DFT results

Calculations on Al4PAs2Sb [R3m] with GFN1-xTB (tight binding) yield a cell volume per atom of 22 Å3/atom. With PET-OMat-S+D3(BJ) (machine-learned potential), we obtain for Zn2SCl2 [P-3m1] a cell volume per atom of 19 Å3/atom.